formula & space group & method & result \\
\hline
rhombohedral Zr$_3$VZn$_8$ & R3m & r2SCAN meta-GGA & nearest neighbours (Zn–Zn) 2.55 Å; nearest neighbours (Zr–Zn) 2.95 Å; nearest neighbours (V–Zn) 2.98 Å \\
hexagonal MnZn$_3$ & P6$_3$/mmc & r2SCAN meta-GGA & nearest neighbours (Mn–Zn) 2.67 Å \\
Ti4N3S & P63/mmc & r2SCAN meta-GGA & nearest neighbours (Ti–N) 2.10 Å; nearest neighbours (Ti–S) 2.47 Å \\
orthorhombic Y$_2$HfNiCu$_2$Al$_3$ & Amm2 & r2SCAN meta-GGA & nearest neighbours (Ni–Al) 2.50 Å; nearest neighbours (Cu–Al) 2.59 Å; nearest neighbours (Hf–Ni) 2.65 Å; nearest neighbours (Y–Ni) 2.88 Å \\
orthorhombic Ba$_2$Cu$_2$CoAmO$_7$ & Pmm2 & r2SCAN+U & nearest neighbours (Co–O) 1.83 Å; nearest neighbours (Cu–O) 1.94 Å; nearest neighbours (Am–O) 2.40 Å; nearest neighbours (Ba–O) 2.77 Å \\
tetragonal K$_4$InI$_5$ & I4/mmm & r2SCAN+rVV10 & nearest neighbours (In–I) 3.48 Å; nearest neighbours (K–I) 3.48 Å \\
tetragonal Ti$_2$TaGe$_2$ & P4/mbm & r2SCAN meta-GGA & nearest neighbours (Ge–Ge) 2.52 Å; nearest neighbours (Ti–Ge) 2.58 Å; nearest neighbours (Ta–Ge) 2.66 Å \\
trigonal CsMgCrF$_6$ & P312 & r2SCAN+U & nearest neighbours (Cr–F) 1.92 Å; nearest neighbours (Mg–F) 2.00 Å; nearest neighbours (Cs–F) 2.97 Å \\
orthorhombic VCr$_2$Ir$_5$ & Immm & r2SCAN meta-GGA & nearest neighbours (Cr–Ir) 2.68 Å; nearest neighbours (Ir–Ir) 2.68 Å; nearest neighbours (V–Ir) 2.68 Å \\
monoclinic NbMoSi$_4$ & P2 & r2SCAN meta-GGA & nearest neighbours (Si–Si) 2.53 Å; nearest neighbours (Mo–Si) 2.55 Å; nearest neighbours (Nb–Si) 2.58 Å \\
monoclinic Zr$_4$CoNiAs$_2$ & Pm & r2SCAN meta-GGA & nearest neighbours (Ni–As) 2.42 Å; nearest neighbours (Co–As) 2.46 Å; nearest neighbours (Zr–Co) 2.64 Å; nearest neighbours (Zr–Ni) 2.69 Å \\
orthorhombic Y$_4$RhPd$_3$ & Pmm2 & r2SCAN meta-GGA & nearest neighbours (Y–Rh) 2.78 Å; nearest neighbours (Pd–Pd) 2.86 Å; nearest neighbours (Y–Pd) 2.90 Å \\